First-principles data

discandium trisulfide (C2/c), neutral scandium monovacancy (site 1 of 2), 30-atom cell
functional: DFT (PBEsol)
remark: doubtful
net spin moment of the cell: 0.185 μB
largest spin moment on one atom: 0.033 μB

Sc4CSe2S (Cmmm)
functional: DFT-LDA
formation energy: -1.63 eV/atom

AgCd2GaS2Se2 (Cm), tellurium dopant on a selenium site (next to 3 Cd and 1 Ga), 1 in 8
functional: r2SCAN meta-GGA
substitution energy: 0.69 eV

AgGaOS (P2_1/c), (110) face, 9.2 Å film
functional: vdW-DF2
calculated smallest direct gap: 1.713 eV

Mg4Pt2PdAu (R-3m), neutral magnesium monovacancy (14-fold site), 32-atom cell
functional: DFT (PBEsol)
density of states within about 0.4 eV of the Fermi level: 0.352 states/eV per atom

ZnVO3 (P-1), (001) face, 10.0 Å film
functional: r2SCAN meta-GGA
electron affinity: 4.49 eV

PdPtAg2O4 (P2/m)
functional: r2SCAN meta-GGA
remark: doubtful: the gap is so narrow that the bands may be inverted
mean electron effective mass: 0.81 m_e

ZnWN2 (P6_3/mmc), (11-20) face, 7.2 Å film
functional: r2SCAN meta-GGA
electron affinity: 3.64 eV

ZrPd2Si2 (I4/mmm), arsenic dopant on a silicon site, 1 in 10
functional: r2SCAN+rVV10
substitution energy: 0.57 eV

V5Cr3 (P4/mmm)
functional: HSE12s
density of states within about 0.2 eV of the Fermi level: 0.988 states/eV per atom

AlB2-type TiB2 (P6/mmm), Pb substituting for Ti, 5.56% Pb
functional: DFT (PBEsol)
density of states within about 0.4 eV of the Fermi level: 0.174 states/eV per atom

Ti2B (C2/m)
functional: r2SCAN meta-GGA
mean distance from Ti to its 3 nearest neighbours: 2.348 Å